Simulation summary

Q: What does r²SCAN give for As2Sb2Ti3Zr (P3m1)?
A: The Zr 4d contribution to N(E_F) in states per eV per Zr atom is 0.51, the Ti 3d contribution to N(E_F) in states per eV per Ti atom is 0.77, the Sb 5s contribution to N(E_F) in states per eV per Sb atom is 0.005, the Sb 5p contribution to N(E_F) in states per eV per Sb atom is 0.043, the As 4s contribution to N(E_F) in states per eV per As atom is 0.001 and the As 4p contribution to N(E_F) in states per eV per As atom is 0.025.

Q: What does r²SCAN give for AlAuGa (F-43m)?
A: The unscreened plasma energy of the conduction electrons is 8.00 eV, the energy of the lowest-lying plasmon is 15.05 eV, the plasmonic figure of merit −ε′/ε″ at 633 nm is 0.72, the percentage of solar radiation absorbed by an opaque slab is 30 %, the visible light transmittance of a 10 nm film is 49 % and the average interband contribution to Im(ε) in the 800–2500 nm range is 11.

Task: estimate the r²SCAN result for PtTaV2 (P42/mmc).
Answer: electronic density of states N(E_F) with SO coupling 0.87 per eV per atom and E_coh with spin-orbit coupling 5.93 eV atom⁻¹

Q: What does r2SCAN+rVV10 give for FH4NO4SSn (P21/c)?
A: The electron effective mass m_e* at 19° from a is 0.63 m₀, the m_e* (19° from c*) is 1.2 m₀ and the effective electron mass in the b direction is 4.8 m₀.

Q: What does r²SCAN give for AgMnZn6 (P4/mmm)?
A: The absorption cross section per particle volume (C_abs/V) for a small sphere immersed in water, 400 to 700 nm is 13 μm²/μm³ and the absorption cross section per particle volume (C_abs/V) for a small sphere immersed in water, 700 to 1350 nm is 3.7 μm²/μm³.

Q: What does r2SCAN shifted to the HSE06 gap give for CeN6Sr3Th2 (C2/m)?
A: The n(0) is 2.60, the high-frequency dielectric constant is 6.76, the RI at 589 nm is 3.12, the static electronic birefringence is 0.188, the Δn(589 nm) is 0.496 and the energy at which direct absorption first reaches 1 per micrometre is 2.05 eV.

Task: estimate the r2SCAN+rVV10 result for AlSe2Y3 (Immm).
Answer: unscreened plasma energy of the conduction electrons 2.80 eV, minimum Drude plasma frequency over polarization directions 2.50 eV, energy of the lowest-lying plasmon 14.00 eV, percentage of solar radiation absorbed by an opaque slab 54 %, visible light transmittance of a 10 nm film 40 % and hyperbolic spectral bandwidth Δ(ħω) 0.00 eV

Q: What does r²SCAN give for Nb4C3S (P63/mmc)?
A: The mean Bader atomic volume of niobium is 11.5 Å^3, the mean Bader atomic volume of carbon is 11.7 Å^3 and the mean Bader atomic volume of sulfur is 18.3 Å^3.